Simulation summary

Within LDA (VWN), orthorhombic titanium dioxide (TiO₂) (Pmn2₁, no. 31) (lattice parameters set to HfO₂ values) is found to have a theoretical VBM–CBM gap of 1.80 eV. When unstrained TiO2 (phase not stated) is measured, the band gap is 3.0 eV (298 K).